Calculated properties

| Formula | Space group | Case | Functional | Remark | Result |
|---|---|---|---|---|---|
| hafnon (HfSiO4) | - | hydrogen interstitial paired with oxygen-site fluorine (H_i–F_O), charge -1, spin 1/2, about C1 symmetry, nucleus: H with 1 Si at 1.47 Å, part of the defect, 2.63 Å from the atom with the most spin | HSE06 hybrid DFT | this charge is never the stable one | smallest-magnitude principal value of the ¹H hyperfine tensor 0.73 MHz; middle principal ¹H HFC value by magnitude -22.4 MHz; ¹H HFC A_zz (principal value of largest magnitude) -24.3 MHz |
| rhombohedral LaAlO3 | R-3c, rhombohedral | lanthanum vacancy paired with oxygen-site nitrogen (VLa–NO), charge +2, atom: O with 1 N at 1.29 Å, 2 Al at 2.08 to 2.19 Å and 2 La at 2.81 to 2.90 Å, 1.3 Å from the defect | r2SCAN meta-GGA | - | ground-state Bader charge of O -0.84 e |
| amorphous In-Zn oxide (In:Zn = 1:3) | - | Zn atom (bonded to 4 O at 1.93 to 2.01 Å), defect-free, quenched sample 7 | LAK on r2SCAN geometries | such values missed their lab check; a learned potential made the glass; the sign means little, as η is near 1 | ⁶⁷Zn quadrupole coupling C_Q (eQV_zz/h) -15.8 MHz |
| thermal ALD of TaSi2 on Si-terminated TaSi2(10-12) from Ta((CH3)3CN)(N(CH3)2)3, then SiH2Cl2 | - | doses: 10 Pa for 2 s then 100 Pa for 10 s, with 5 s purges | a mean-field microkinetic model on rev-vdW-DF2 (worse than guessing on published processes) | this model missed its lab check; growth from the precursor alone may be false; the model has no sink for the precursor's carbon, so any that stays limits growth; some by-products' volatility is assumed; saturation is unsure, as dense layers rebuild the surface; no growth of TaSi2, with solid Si3N4 favoured; that may be false, as this functional puts deposition too far uphill | net growth per cycle of silicon at a deposition temperature of 200 °C 0.0091 atoms/nm²; net growth per cycle of tantalum at a deposition temperature of 200 °C 0.00 atoms/nm² |